Computed values

Mg₄CI₄ in I4/mmm by PBE → theoretical smallest valence-to-conduction band gap at the same k-point 0.575 eV
GaAlAsSb in C2/m by LDA → density of electronic states g(E) within roughly 0.2 eV on either side of the Fermi level 0.344 states/eV per atom, average band velocity magnitude at E_F 10.87 10⁵ m/s
BaPbZr₂O₆ in P4/mmm, under uniaxial strain of -4.5% in the [110] direction by LDA → theoretical smallest valence-to-conduction band gap at the same k-point 3.085 eV
MgZnO₂ in R3m, +1.5% (0001) biaxial strain by PBE → lattice strain perpendicular to the (0001) planes -1.008 %
In₂GaP₂As in P3m1 by GFN1-xTB (tight binding) → incompressibility 64 GPa
cubic SrSnO₃ in Pm-3m, under uniaxial strain of +2% in the [111] direction by LDA (remark: doubtful) → harmonic mean of the directional hole effective masses 1.013 m₀
In4Se3S in P3m1, -1% biaxial strain in the (0001) plane by PBE+D3(BJ) → strain energy per atom 1.802 meV atom⁻¹, mean in-plane stress σ_∥ (positive = tensile) -0.842 GPa
Re₂CoB₂ in P4/mbm by LDA → density of electronic states g(E) within roughly 0.2 eV on either side of the Fermi level 0.639 states/eV per atom
SrMnPbO₄ in P2₁2₁2₁ by r2SCAN → largest on-site spin moment 2.720 Bohr magnetons
Li₅TaO₅ in C2/m, under uniaxial strain of -0.75% in the [100] direction by vdW-DF-cx → mean atomic volume 9.9 A^3/atom
RuSe2 in Pa-3 by PBE → Hill-averaged Poisson ratio 0.226, longitudinal sound velocity v_l (polycrystalline) 5.769 km s⁻¹, speed of sound (shear waves, polycrystal) 3.431 km s⁻¹, elastic Debye temperature θ_D 431.6 K
Ga₄AsSb₃ in R3m, with the lattice vectors of In₄AsSb₃ by PBEsol (remark: doubtful) → density of electronic states g(E) within roughly 0.2 eV on either side of the Fermi level 0.077 states/eV per atom
κ-Fe₃AlC by PBE → mean atomic volume 10.7 A^3/atom
WSeS, ultrathin sheet, uniaxial Δa/a_0 = +0.75%, with a the shortest lattice vector by HSE06@PBE → theoretical smallest valence-to-conduction band gap at the same k-point 2.132 eV
Ti₃NiSi₄ in Pm, under uniaxial strain of +1.5% in the [010] direction by r2SCAN → mean atomic volume 14.0 A^3/atom
TiSiC₂ in P6₃mc by MACE-MPA-0 (machine-learned potential) → incompressibility 135 GPa